Task: estimate the r2SCAN result for As diffusion along the coincidence interface of Rh(111) with Al-terminated α-Al2O3(0001) (3:1 surface unit cells, twist angle 30°, in-plane strain in Al2O3 of -2.2% and -2.2%) (remark: this method missed its lab check; an idealized interface; the cell's two interfaces act on each other across the thin layer).
Answer: E_seg relative to the most stable bulk Rh site (negative = bound) -0.55 eV